Simulation summary

GGA-PBEsol predicts that Zr4NbCN4 (space group Cm, monoclinic) has a density of states within about 0.4 eV of the Fermi level of 0.347 states/eV per atom.
MACE-MPA-0 (machine-learned potential) predicts that the (010) surface of MnPt6Zn5 (space group Cmmm) (12.0 Å film) (remark: not the ground state) has a surface energy of 1.39 J/m².